Calculated properties

orthorhombic GeSe, interstitial Si atom (Si_i) by HSE06 (remark: this charge state isn't settled) → distance between Si and its nearest neighbor Se in the +4 charge state 2.28 Å, distance between Si and its nearest neighbor Se in the +2 charge state 2.27 Å, distance between Si and its nearest neighbor Se in the 0 charge state 2.26 Å